the 180° domain wall on (31-40) in wurtzite BeO, an IDB* with a kink every 3½ cells, whose step moves those kinks | HSE06 on r2SCAN+rVV10 geometries (remark: not checked against measurements; small changes of the gap are unreliable) | computed band-gap energy (of a single domain, on the supercell's k-mesh): 9.7 eV | computed band-gap energy (with the walls, on the supercell's k-mesh): 9.6 eV | VBM energy measured from the VBM of a single domain: 0.07 eV | conduction band edge relative to a single domain's: -0.02 eV